Crystal & Space group & Case & Functional & Theoretical minimum vertical band gap [eV] \\
\hline
Na2ThSnS4 & P2/m, No. 10 & - & HSE06 & 2.062 \\
CaZrGeO5 & C2/c, No. 15 & biaxial ε_∥ = -1.6%, (001) plane & DD-RSH-CAM & 7.574 \\